* single W adatom on W(110) with the in-plane lattice expanded by 1.5% in both directions: RPBE (remark: not checked against measurements) hopping barrier along the easiest diffusion direction 0.940 eV